Computed values

Formula  Space group  Case  Method  Remark  Result
cubic molybdenum  Im3̄m  self-supporting film (orientation (111), thickness 0.91 nm), 10-atomic-layer-thick film  PBEsol on rescaled r2SCAN geometries  this method missed its lab check on elements' work functions  work function 4.03 eV
cleavage of the Si–H bond in SiH(SiH₃)₂-H (Si cluster model) by aqueous NH₂O⁻  -  extra explicit waters: 3, etchant: 1 M, mechanism: associative  r2SCAN-D4/SMD//B3LYP-D4  this method missed its lab check  ΔG of the reactant complex vs. separated reactants (25 °C) 21.9 kJ/mol; G(TS1) − G(separated reactants) for Si–O formation at 25 °C 24.0 kJ/mol; relative Gibbs energy of the intermediate adduct (25 °C, separated reactants taken as zero) 11.8 kJ/mol; relative Gibbs energy of TS2 (Si-H cleavage and H transfer, 25 °C, separated reactants = 0) 62.0 kJ/mol; G(product complex) − G(separated reactants) at 25 °C -42.2 kJ/mol
O interstitial in amorphous In-Zn-O (In:Zn = 1:2)  -  at a site where it relaxes in charge state 0 to a peroxide ion, with O–Zn bonds of 2.04, 2.05 and 2.11 Å on one O and 2.01 and 2.02 Å on the other  HISS  a learned potential made the glass; not checked against measurements, and a related check on crystals missed; a single hole may be bound too weakly; one site in one model  (0/1−) charge transition level below the CBM 0.09 eV; (1−/2−) charge transition level below the CBM 1.02 eV; (0/1−) charge transition level above the VBM 2.80 eV; (1−/2−) charge transition level above the VBM 1.87 eV
amorphous InGaZnO₄ generated with a cooling rate of 3 K/ps  -  Ga atom (bonded to 5 O; to 4 O without the defect; 2.34 Å from the defect) at interstitial H (charge +1; as a hydroxyl; nearest metals Ga at 2.3 Å, Ga at 2.7 Å, In at 2.8 Å, Zn at 2.9 Å and In at 3.0 Å)  r2SCAN meta-GGA  not checked against measurements; a learned potential made the glass; includes a lasting rearrangement of the glass; without the cell's charged background, about 0.2 eV higher per unit of positive charge; with the core hole its sign may differ  initial-state ΔBE(Ga 1s) vs. the Ga mean in the defect-free film 0.25 eV; ΔEB(Ga 1s, initial state) with respect to the same site in the defect-free cell 0.28 eV
wurtzite-type GaN with magnesium substituted on 25% and niobium on 12.5% of the cation sites  -  0 GPa, Ga₃₀Mg₁₂Nb₆N₄₈ quasirandom supercell, single configuration  GGA-PBEsol  not checked against measurements  unit-cell dimension a 3.265 angstrom; unit-cell edge c 5.224 angstrom
stepped H-covered Si(001)-(2×1) with SB steps of the rebonded type  -  reaction Si3H8(g) + H* → SiH3* + Si2H6(g) (exchange with a surface group; the molecule's Si atom gives one of its own H atoms to the leaving group, and takes the surface's) at a surface Si atom that is rebonded to a step, periodic surface cell, 4.73 nm²  r2SCAN+rVV10  -  TS distance between the two Si atoms that become bonded 3.25 angstrom; distance between Si and H at the transition state, the shorter of two bonds the reaction forms 1.58 angstrom; TS bond distance Si-H, longer of the two bonds formed in the reaction 2.01 angstrom; R(Si-Si) in the transition-state geometry, bond broken 2.93 angstrom; TS bond length of the shorter of the two Si–H bonds that are cleaved 1.53 angstrom; R(Si-H) in the transition-state geometry, longer of the two bonds broken 1.78 angstrom
wurtzite aluminum nitride  P6₃mc  Se_N, [defect] = 1×10²⁰ cm⁻³, q = +1, ignoring scattering from mobile carriers  r2SCAN + T-matrix and Boltzmann transport  this method missed its lab check on dopants that give free carriers; the defect's scattering is probably a little low  average inverse relaxation time for phonon-defect scattering at 2 THz (force-constant change ΔK only) 0.17 ns⁻¹; average inverse relaxation time for phonon-defect scattering at 3 THz (force-constant change ΔK only) 1.2 ns⁻¹; average inverse relaxation time for phonon-defect scattering at 4 THz (force-constant change ΔK only) 6.4 ns⁻¹; average inverse relaxation time for phonon-defect scattering at 6 THz (force-constant change ΔK only) 84 ns⁻¹; average inverse relaxation time for phonon-defect scattering at 8 THz (force-constant change ΔK only) 110 ns⁻¹; average inverse relaxation time for phonon-defect scattering at 12 THz (force-constant change ΔK only) 85 ns⁻¹
an O vacancy with 2 N in place of 2 O beside it near the interface of amorphous Al2O3 on amorphous InGaZnO4  -  1.5 Å into the amorphous InGaZnO4 from interface 1  HSE06 hybrid DFT  one site in one model  spin-only total magnetic moment of the supercell, charge state +2 0.00 μB
a single Mo adatom on Rh(100)  -  -  transition-state theory on r2SCAN+rVV10  this method missed its lab check on barriers; the program warned about an electronic state; the prefactor is assumed, and may be tenfold off  site-exchange rate per path with a top-layer atom, 25 °C 0.00045 s⁻¹; site-exchange rate per path with a top-layer atom, 100 °C 0.71 s⁻¹; site-exchange rate per path with a top-layer atom, 250 °C 3100 s⁻¹; site-exchange rate per path with a top-layer atom, 400 °C 320000 s⁻¹
Mo-O bond breaking by H2O in the water-solvated MoO₂(OH)-OMoO₂OH cluster model of MoO₃  -  3 extra explicit H2O, pure water, hydrolysis reaction  LC-ωPBE-D3(BJ)/SMD//B3LYP-D4  this method missed its lab check; rough, as its top isn't a saddle; the metal has fewer neighbors than in many solids, so may react far more easily than its film; the metal may hold too few waters; ωB97M-V's barriers on metals are below measured ones; forms with a further bridge, which can be much lower, were left out  activation free energy at 25 °C (largest rise from the reactants or any earlier minimum) 21.6 kJ/mol; log10 of the Eyring rate constant per bond (s⁻¹) in pure water at 25 °C 9.0
cubic silicon carbide  F4̄3m  interstitial Na at the (111) extrinsic stacking fault, net charge +1 e  r2SCAN meta-GGA  not checked against measurements  ΔE_seg (most stable site in or adjacent to the polar fault vs. the side where the guest is lower in energy, < 0 if bound) -1.291 eV
clean (110)-oriented NiAl surface  -  Cl atom (bonded to Al, and to Al of the surface; one of 2 alike) of intact adsorbed AlMeCl2, surface coverage 1.08 nm⁻²  r2SCAN ΔSCF on r2SCAN+rVV10 geometries  its lab check passed, but had no case like this  Cl 2p3/2 XPS peak position on a Fermi-referenced binding-energy scale calibrated with one measured line 198.87 eV
In-Ga-Zn oxide (amorphous, 3:1:1 metal atomic ratio)  -  Zn atom (bonded to 4 O; 2.45 Å from the defect) at interstitial H (charge +1; as a hydroxyl; nearest metals Zn at 2.4 Å, In at 2.6 Å, Ga at 2.7 Å, In at 3.1 Å and In at 3.1 Å)  r2SCAN meta-GGA  not checked against measurements; a learned potential made the glass; without the cell's charged background, about 0.2 eV higher per unit of positive charge; with the core hole its sign may differ  initial-state ΔBE(Zn 1s) vs. the Zn mean in the defect-free film 0.08 eV; ΔEB(Zn 1s, initial state) with respect to the same site in the defect-free cell 0.03 eV
gaseous TiCl(OMe)  -  name: chloro(methoxo)titanium  r2SCAN-D4//ωB97X-D3(BJ)  the singlet is spin-contaminated, so the true gap is probably about twice this  singlet–triplet electronic energy gap (ES − ET) 0.44 eV
bare Ru(0001) versus methylated amorphous SiO₂ (a model of SiOCH), with 2.8 Si-CH₃ and 1.4 OH per nm²  -  initial uptake of (1,3-cyclohexadiene)(p-cymene)ruthenium after the inhibitor acetylacetone (enol) (100 Pa; a full layer wherever it stays), precursor gas at 10 Pa  transition-state theory on optB88-vdW//r2SCAN+rVV10 (no better than guessing on published processes)  r2SCAN+rVV10 missed its lab check on sticking probabilities; first steps on ideal surfaces, not a film's selectivity; one patch of a glass that a learned potential made; the limits are for a further step that takes 1 s or no time; the slab may have a lower form; this approach missed its lab check on selectivity; uptake on Ru(0001) is rough; uptake on SiOCH may be too low  lower bound on the base-10 logarithm of the uptake rate on Ru(0001) relative to SiOCH at 150 °C -9.1; lower bound on the base-10 logarithm of the uptake rate on Ru(0001) relative to SiOCH at 250 °C -7.3; lower bound on the base-10 logarithm of the uptake rate on Ru(0001) relative to SiOCH at 350 °C -6.0; orders of magnitude by which uptake on Ru(0001) is faster than on SiOCH at 150 °C, upper limit -3.4; orders of magnitude by which uptake on Ru(0001) is faster than on SiOCH at 250 °C, upper limit -0.2; orders of magnitude by which uptake on Ru(0001) is faster than on SiOCH at 350 °C, upper limit 2.0
cubic gallium phosphide  F4̄3m  Zr_Ga at the (111) CTB, ortho-twin, in the +1 charge state  PBEsol on rescaled r2SCAN geometries (VASP)  not checked against measurements; uncertain by about 0.005 eV from the potential step across the fault  dopant segregation energy at the site closest to the fault plane, taken from the side of the polar fault with the lower dopant energy, negative values meaning segregation is favored -0.071 eV; dopant segregation energy at the most favorable site near the fault, taken from the side of the polar fault with the lower dopant energy, negative values meaning segregation is favored -0.077 eV
dissociation of adsorbed SiF₂N(CH₃)₂ into adsorbed SiFN(CH₃)₂ and an adsorbed F atom on Ni-terminated δ-Ni₂Si(100) (axes b < a < c)  -  -  RPBE//rev-vdW-DF2  -  intrinsic activation energy of the surface step, from the adsorbed reactant 1.20 eV
bare Cu(111) substrate  -  ordered monolayer of the thiol C6HF5S (R-SH → RS* + ½ H2, R = pentafluorophenyl), surface density 3.04 molecules per nm², 1 in each cell  rev-vdW-DF2  without the metal adatoms that real thiolates bind  number of adsorbate–surface bonds averaged over the molecules 3 per molecule; mean bond length between adsorbate S and surface Cu 2.49 angstrom
aqueous complexation of the [Cu(H₂O)₄]⁺ cation by the C₂H₃N₄⁻ anion to produce [Cu(C₂H₄N₄)(OH)] + 3 H₂O  -  ligand, in any protonation state: 3-amino-1,2,4-triazole  r2SCAN-D4/SMD//B3LYP-D4 with 12 explicit outer waters  the same calculation in ωB97M-V/SMD missed its lab check; the method's mean absolute error on like measurements is 1.9 log units  log10 of the association constant at 25 °C 11.8
the gas-phase protolysis AlF3 + H2O2 → Al(OOH)F2 + HF  -  -  PW6B95-D3(BJ)//ωB97X-D3(BJ)  -  enthalpy change from reactants to products at 298 K 23.8 kJ/mol
gaseous RuO3  -  name: ruthenium trioxide  binary-encounter-Bethe (BEB) theory on Hartree-Fock orbitals with an ωB97M-V threshold  not checked against measurements; Hartree-Fock's electronic state may differ from DFT's  electron-impact total ionization cross section (TICS) at 12 eV 0.0480 Å²; electron-impact total ionization cross section (TICS) at 15 eV 0.326 Å²; electron-impact total ionization cross section (TICS) at 20 eV 1.45 Å²; electron-impact total ionization cross section (TICS) at 30 eV 3.79 Å²; electron-impact total ionization cross section (TICS) at 50 eV 6.14 Å²; electron-impact total ionization cross section (TICS) at 70 eV 7.02 Å²
Ga₂O₃ with an amorphous structure  -  H atom (neighbours Ga at 1.54 Å (which has 3 O); nearest O at 2.57 and 2.65 Å) at interstitial H (charge -1; as H on metal; nearest metals Ga at 1.5 Å, Ga at 2.7 Å, Ga at 2.9 Å, Ga at 3.1 Å and Ga at 3.4 Å)  r2SCAN meta-GGA  such values missed their lab check, which had only other elements; a learned potential made the glass; usually not the lowest form at this charge  C_Q (e²qQ/h) of ²H 0.080 MHz; ηQ 0.10
a shorted capacitor of tetragonal (P4mm) BaTiO3 (001) between Ir-ended IrAl(001) electrodes  -  16 cation planes thick, ending in TiO2 below and BaO above, CsCl-type IrAl strained to fit the film, abrupt single-domain model, polarized away from the top interface  spin-polarized r2SCAN+rVV10 on geometries relaxed without spin  the same calculation in HSE06 missed its lab check; the electrode is strained by up to 6.2%; carriers spilled into the film in r2SCAN+rVV10, so barriers and fields reflect a pinned band edge, not the interface  n-type Schottky barrier with polarisation pointing away from the interface -0.21 eV; n-type SBH (polarization into the interface) -0.11 eV; p-type Schottky barrier with polarisation pointing away from the interface 2.44 eV; hole Schottky barrier height with polarization pointing toward the interface 2.34 eV
the gas-phase oxidative addition Pt(PF3)3 + H2 → PtH2(PF3)3  -  -  transition-state theory with Eckart tunneling on PW6B95-D3(BJ)//ωB97X-D3(BJ)  the same calculation in ωB97M-V missed its lab check on rates; part of the path wasn't followed, so the barrier may be higher; may be far slower at low pressure  log10(k∞/cm³ molecule⁻¹ s⁻¹) at 100 °C -17.0; log10(k∞/cm³ molecule⁻¹ s⁻¹) at 200 °C -15.8; log10(k∞/cm³ molecule⁻¹ s⁻¹) at 300 °C -15.0; log10(k∞/cm³ molecule⁻¹ s⁻¹) at 400 °C -14.4